Simulation summary

Within LDA, Zr3S4Te2 (P3m1) (at 6 GPa) is found to have a density of states within about 0.2 eV of the Fermi level of 0.286 states/eV per atom.